Relaxed structures from a DFT study of HNMe2 adsorbed on bare Nb(110)

They can include metastable forms and reference structures, such as a clean host or a free molecule. Learned potentials proposed many of the starting structures, and made any amorphous part.

A slab (C2H7NNb64), relaxed in r2SCAN+rVV10 with the first 32 atoms held:
74
Lattice="11.4108 0 0 -3.8036 10.7582 0 0 0 28" pbc="T T F"
Nb 0.951 1.345 5
Nb 3.804 1.345 5
Nb 6.656 1.345 5
Nb 9.509 1.345 5
Nb 0 4.034 5
Nb 2.853 4.034 5
Nb 5.705 4.034 5
Nb 8.558 4.034 5
Nb -0.951 6.724 5
Nb 1.902 6.724 5
Nb 4.755 6.724 5
Nb 7.607 6.724 5
Nb -1.902 9.413 5
Nb 0.951 9.413 5
Nb 3.804 9.413 5
Nb 6.656 9.413 5
Nb 0 0 7.329
Nb 2.853 0 7.329
Nb 5.705 0 7.329
Nb 8.558 0 7.329
Nb -0.951 2.689 7.329
Nb 1.902 2.689 7.329
Nb 4.755 2.689 7.329
Nb 7.607 2.689 7.329
Nb -1.902 5.379 7.329
Nb 0.951 5.379 7.329
Nb 3.804 5.379 7.329
Nb 6.656 5.379 7.329
Nb -2.853 8.069 7.329
Nb 0 8.069 7.329
Nb 2.853 8.069 7.329
Nb 5.705 8.069 7.329
Nb -0.954 6.727 9.65
Nb 6.66 9.41 9.648
Nb 0.953 1.345 9.66
Nb 3.809 1.338 9.666
Nb 6.652 1.345 9.654
Nb 9.506 1.341 9.655
Nb 0.001 4.039 9.654
Nb 2.858 4.036 9.654
Nb 5.7 4.042 9.667
Nb 8.556 4.033 9.66
Nb 1.901 6.729 9.677
Nb 4.743 6.731 9.676
Nb 7.601 6.723 9.661
Nb -1.895 9.413 9.663
Nb 0.963 9.403 9.676
Nb 3.803 9.41 9.677
Nb 2.816 0.024 11.908
Nb 1.911 2.69 11.893
Nb 4.75 2.692 11.899
Nb 7.605 2.686 11.897
Nb 10.458 2.691 11.887
Nb -1.904 5.383 11.897
Nb 0.947 5.401 11.85
Nb 3.821 5.376 11.887
Nb 6.687 5.36 11.913
Nb -0.016 8.076 11.881
Nb 5.731 8.059 11.871
Nb 8.556 8.07 11.903
Nb 4.751 10.741 11.857
Nb 1.901 10.751 11.878
Nb 7.606 10.752 11.899
Nb 2.846 8.068 12.153
N 2.98 8.049 14.51
H 3.943 8.381 14.587
H 3.629 6.052 14.728
H 2.29 10.024 14.794
H 1.904 6.325 15.046
H 1.079 8.757 15.07
C 2.905 6.736 15.179
C 2.125 9.028 15.212
H 3.122 6.83 16.249
H 2.353 9.045 16.284

A slab (C2H7NNb64), relaxed in r2SCAN+rVV10 with the first 32 atoms held:
74
Lattice="11.4108 0 0 -3.8036 10.7582 0 0 0 28" pbc="T T F"
Nb 0.951 1.345 5
Nb 3.804 1.345 5
Nb 6.656 1.345 5
Nb 9.509 1.345 5
Nb 0 4.034 5
Nb 2.853 4.034 5
Nb 5.705 4.034 5
Nb 8.558 4.034 5
Nb -0.951 6.724 5
Nb 1.902 6.724 5
Nb 4.755 6.724 5
Nb 7.607 6.724 5
Nb -1.902 9.413 5
Nb 0.951 9.413 5
Nb 3.804 9.413 5
Nb 6.656 9.413 5
Nb 0 0 7.329
Nb 2.853 0 7.329
Nb 5.705 0 7.329
Nb 8.558 0 7.329
Nb -0.951 2.689 7.329
Nb 1.902 2.689 7.329
Nb 4.755 2.689 7.329
Nb 7.607 2.689 7.329
Nb -1.902 5.379 7.329
Nb 0.951 5.379 7.329
Nb 3.804 5.379 7.329
Nb 6.656 5.379 7.329
Nb -2.853 8.069 7.329
Nb 0 8.069 7.329
Nb 2.853 8.069 7.329
Nb 5.705 8.069 7.329
Nb 3.8 9.416 9.647
Nb 0.955 1.347 9.654
Nb 3.808 1.343 9.651
Nb 9.508 1.347 9.66
Nb 6.655 1.35 9.663
Nb -0.001 4.041 9.655
Nb 2.858 4.036 9.678
Nb 5.692 4.042 9.675
Nb 8.55 4.037 9.665
Nb -0.943 6.722 9.666
Nb 1.911 6.716 9.677
Nb 4.753 6.722 9.676
Nb 7.608 6.721 9.653
Nb -1.902 9.412 9.66
Nb 0.953 9.407 9.662
Nb 6.654 9.409 9.655
Nb 1.926 2.692 11.848
Nb 2.857 -0.001 11.898
Nb -0.955 2.7 11.893
Nb 4.769 2.677 11.881
Nb 7.644 2.663 11.907
Nb -1.897 5.376 11.899
Nb 0.937 5.398 11.888
Nb 6.646 5.379 11.876
Nb -0.028 8.092 11.913
Nb 2.836 8.09 11.871
Nb 5.692 8.058 11.859
Nb 8.554 8.068 11.897
Nb -3.8 10.757 11.887
Nb 1.907 10.755 11.903
Nb 4.75 10.754 11.899
Nb 3.808 5.372 12.15
N 3.718 5.483 14.506
H 3.738 6.501 14.588
H 1.615 5.488 14.706
H 5.806 5.423 14.808
H 2.401 3.928 15.023
H 4.963 3.885 15.072
C 2.485 5.006 15.161
C 4.903 4.964 15.217
H 2.497 5.237 16.233
H 4.841 5.183 16.289

A slab (C2H7NNb64), relaxed in r2SCAN+rVV10 with the first 32 atoms held:
74
Lattice="11.4108 0 0 -3.8036 10.7582 0 0 0 28" pbc="T T F"
Nb 0.951 1.345 5
Nb 3.804 1.345 5
Nb 6.656 1.345 5
Nb 9.509 1.345 5
Nb 0 4.034 5
Nb 2.853 4.034 5
Nb 5.705 4.034 5
Nb 8.558 4.034 5
Nb -0.951 6.724 5
Nb 1.902 6.724 5
Nb 4.755 6.724 5
Nb 7.607 6.724 5
Nb -1.902 9.413 5
Nb 0.951 9.413 5
Nb 3.804 9.413 5
Nb 6.656 9.413 5
Nb 0 0 7.329
Nb 2.853 0 7.329
Nb 5.705 0 7.329
Nb 8.558 0 7.329
Nb -0.951 2.689 7.329
Nb 1.902 2.689 7.329
Nb 4.755 2.689 7.329
Nb 7.607 2.689 7.329
Nb -1.902 5.379 7.329
Nb 0.951 5.379 7.329
Nb 3.804 5.379 7.329
Nb 6.656 5.379 7.329
Nb -2.853 8.069 7.329
Nb 0 8.069 7.329
Nb 2.853 8.069 7.329
Nb 5.705 8.069 7.329
Nb -0.004 4.038 9.647
Nb 0.954 1.348 9.655
Nb 3.807 1.345 9.653
Nb 9.507 1.345 9.66
Nb 6.651 1.352 9.666
Nb 2.854 4.037 9.676
Nb 5.694 4.045 9.675
Nb 8.552 4.034 9.663
Nb -0.944 6.724 9.661
Nb 1.913 6.718 9.677
Nb 4.755 6.718 9.678
Nb 7.611 6.72 9.65
Nb -1.9 9.414 9.66
Nb 0.955 9.406 9.667
Nb 3.797 9.412 9.655
Nb 6.656 9.409 9.654
Nb 5.712 8.046 11.848
Nb 2.853 0.005 11.896
Nb 8.548 0.001 11.893
Nb -0.948 2.696 11.899
Nb 1.907 2.707 11.859
Nb 4.752 2.699 11.877
Nb 7.645 2.665 11.908
Nb -1.897 5.376 11.903
Nb 0.925 5.389 11.871
Nb 6.673 5.371 11.881
Nb -2.85 8.065 11.898
Nb -0.03 8.087 11.913
Nb 2.832 8.076 11.888
Nb -3.801 10.756 11.887
Nb 1.907 10.755 11.899
Nb 3.812 5.379 12.15
N 3.678 5.429 14.506
H 2.72 5.086 14.588
H 3.004 7.421 14.705
H 4.4 3.469 14.807
H 4.733 7.173 15.022
H 5.591 4.756 15.07
C 4.548 4.471 15.216
C 3.737 6.75 15.16
H 3.522 6.666 16.232
H 4.323 4.461 16.289

A slab (C2H7NNb64), relaxed in r2SCAN+rVV10 with the first 32 atoms held:
74
Lattice="11.4108 0 0 -3.8036 10.7582 0 0 0 28" pbc="T T F"
Nb 0.951 1.345 5
Nb 3.804 1.345 5
Nb 6.656 1.345 5
Nb 9.509 1.345 5
Nb 0 4.034 5
Nb 2.853 4.034 5
Nb 5.705 4.034 5
Nb 8.558 4.034 5
Nb -0.951 6.724 5
Nb 1.902 6.724 5
Nb 4.755 6.724 5
Nb 7.607 6.724 5
Nb -1.902 9.413 5
Nb 0.951 9.413 5
Nb 3.804 9.413 5
Nb 6.656 9.413 5
Nb 0 0 7.329
Nb 2.853 0 7.329
Nb 5.705 0 7.329
Nb 8.558 0 7.329
Nb -0.951 2.689 7.329
Nb 1.902 2.689 7.329
Nb 4.755 2.689 7.329
Nb 7.607 2.689 7.329
Nb -1.902 5.379 7.329
Nb 0.951 5.379 7.329
Nb 3.804 5.379 7.329
Nb 6.656 5.379 7.329
Nb -2.853 8.069 7.329
Nb 0 8.069 7.329
Nb 2.853 8.069 7.329
Nb 5.705 8.069 7.329
Nb 0.949 1.347 9.654
Nb 3.802 1.344 9.651
Nb 6.656 1.342 9.656
Nb 9.505 1.345 9.658
Nb 0.005 4.032 9.662
Nb 2.859 4.03 9.654
Nb 5.704 4.038 9.652
Nb 8.564 4.032 9.658
Nb -0.946 6.718 9.688
Nb 1.901 6.721 9.661
Nb 4.754 6.726 9.657
Nb 7.61 6.732 9.681
Nb -1.915 9.412 9.683
Nb 0.953 9.408 9.658
Nb 3.802 9.415 9.661
Nb 6.657 9.414 9.665
Nb 2.83 0.017 11.875
Nb 8.528 0.016 11.903
Nb 11.401 0.015 11.888
Nb 1.926 2.676 11.899
Nb 4.753 2.689 11.894
Nb 7.607 2.69 11.888
Nb 10.451 2.696 11.898
Nb -1.853 5.325 11.904
Nb 0.997 5.346 11.912
Nb 3.819 5.367 11.899
Nb 6.636 5.397 11.867
Nb 0.039 8.042 11.889
Nb 2.831 8.078 11.897
Nb 5.705 8.068 11.892
Nb 1.906 10.754 11.896
Nb 8.525 8.104 11.991
H -1.924 7.521 13.884
H 9.495 5.19 14.533
H 8.284 8.644 14.713
C -2.431 7.818 14.882
H 7.45 6.513 15.053
C 9.164 5.525 15.548
N 8.341 6.707 15.501
H -1.586 8.18 15.472
H 8.621 4.697 15.999
H -1.341 5.721 16.125

A slab (C2H7NNb64), relaxed in rev-vdW-DF2 with the first 32 atoms held:
74
Lattice="11.4062 0 0 -3.8021 10.7539 0 0 0 27.9888" pbc="T T F"
Nb 0.951 1.345 4.998
Nb 3.803 1.345 4.998
Nb 6.653 1.345 4.998
Nb 9.505 1.345 4.998
Nb 0 4.032 4.998
Nb 2.852 4.032 4.998
Nb 5.703 4.032 4.998
Nb 8.555 4.032 4.998
Nb -0.951 6.721 4.998
Nb 1.901 6.721 4.998
Nb 4.753 6.721 4.998
Nb 7.604 6.721 4.998
Nb -1.901 9.409 4.998
Nb 0.951 9.409 4.998
Nb 3.803 9.409 4.998
Nb 6.653 9.409 4.998
Nb 0 0 7.326
Nb 2.852 0 7.326
Nb 5.703 0 7.326
Nb 8.555 0 7.326
Nb -0.951 2.688 7.326
Nb 1.901 2.688 7.326
Nb 4.753 2.688 7.326
Nb 7.604 2.688 7.326
Nb -1.901 5.377 7.326
Nb 0.951 5.377 7.326
Nb 3.803 5.377 7.326
Nb 6.653 5.377 7.326
Nb -2.852 8.066 7.326
Nb 0 8.066 7.326
Nb 2.852 8.066 7.326
Nb 5.703 8.066 7.326
Nb 0.954 1.343 9.666
Nb 3.807 1.337 9.669
Nb 6.65 1.344 9.66
Nb 9.504 1.342 9.661
Nb 0 4.036 9.66
Nb 2.856 4.034 9.66
Nb 5.698 4.041 9.67
Nb 8.552 4.033 9.666
Nb -0.952 6.725 9.658
Nb 1.9 6.725 9.675
Nb 4.74 6.73 9.679
Nb 7.597 6.721 9.666
Nb -1.893 9.409 9.667
Nb 0.963 9.4 9.679
Nb 3.8 9.407 9.678
Nb 6.658 9.406 9.656
Nb 2.826 0.015 11.913
Nb 5.701 -0.001 11.889
Nb -0.952 2.69 11.893
Nb 1.908 2.688 11.9
Nb 4.748 2.691 11.903
Nb 7.602 2.687 11.901
Nb -1.903 5.38 11.903
Nb 0.949 5.395 11.865
Nb 3.813 5.373 11.893
Nb 6.671 5.367 11.918
Nb -2.853 8.066 11.906
Nb -0.012 8.068 11.894
Nb 5.725 8.059 11.885
Nb -3.8 10.749 11.905
Nb 4.751 10.739 11.867
Nb 2.841 8.068 12.13
N 2.983 8.089 14.504
H 3.98 8.348 14.555
H 2.451 10.127 14.741
H 3.489 6.045 14.757
H 1.781 6.449 15.08
H 1.14 8.958 15.072
C 2.817 6.794 15.202
C 2.215 9.15 15.193
H 3.047 6.892 16.278
H 2.462 9.182 16.269

A slab (C2H7NNb64), relaxed in vdW-DF2 with the first 32 atoms held:
74
Lattice="11.7131 0 0 -3.9044 11.0433 0 0 0 28.742" pbc="T T F"
Nb 0.976 1.381 5.133
Nb 3.905 1.381 5.133
Nb 6.832 1.381 5.133
Nb 9.761 1.381 5.133
Nb 0 4.141 5.133
Nb 2.929 4.141 5.133
Nb 5.856 4.141 5.133
Nb 8.785 4.141 5.133
Nb -0.976 6.902 5.133
Nb 1.952 6.902 5.133
Nb 4.881 6.902 5.133
Nb 7.809 6.902 5.133
Nb -1.952 9.662 5.133
Nb 0.976 9.662 5.133
Nb 3.905 9.662 5.133
Nb 6.832 9.662 5.133
Nb 0 0 7.523
Nb 2.929 0 7.523
Nb 5.856 0 7.523
Nb 8.785 0 7.523
Nb -0.976 2.76 7.523
Nb 1.952 2.76 7.523
Nb 4.881 2.76 7.523
Nb 7.809 2.76 7.523
Nb -1.952 5.521 7.523
Nb 0.976 5.521 7.523
Nb 3.905 5.521 7.523
Nb 6.832 5.521 7.523
Nb -2.929 8.283 7.523
Nb 0 8.283 7.523
Nb 2.929 8.283 7.523
Nb 5.856 8.283 7.523
Nb 0.979 1.379 9.921
Nb 3.909 1.374 9.925
Nb 6.831 1.381 9.912
Nb 9.76 1.378 9.915
Nb 0 4.145 9.915
Nb 2.932 4.142 9.912
Nb 5.852 4.149 9.926
Nb 8.783 4.142 9.921
Nb -0.977 6.905 9.912
Nb 1.954 6.908 9.934
Nb 4.867 6.912 9.933
Nb 7.802 6.903 9.923
Nb -1.944 9.662 9.924
Nb 0.99 9.652 9.933
Nb 3.901 9.658 9.938
Nb 6.837 9.66 9.911
Nb 2.901 0.018 12.219
Nb 5.856 0 12.187
Nb -0.976 2.763 12.198
Nb 1.96 2.761 12.207
Nb 4.877 2.764 12.211
Nb 7.807 2.76 12.208
Nb -1.954 5.525 12.211
Nb 0.978 5.542 12.171
Nb 3.917 5.517 12.191
Nb 6.857 5.508 12.224
Nb -2.928 8.284 12.214
Nb -0.003 8.284 12.199
Nb 5.875 8.277 12.189
Nb -3.901 11.038 12.212
Nb 4.878 11.028 12.173
Nb 2.918 8.285 12.471
N 3.095 8.309 14.947
H 4.075 8.6 15.005
H 3.666 6.275 15.204
H 2.481 10.328 15.218
H 1.962 6.621 15.553
H 1.23 9.118 15.56
C 2.981 6.992 15.658
C 2.289 9.352 15.665
H 3.224 7.1 16.721
H 2.55 9.384 16.728
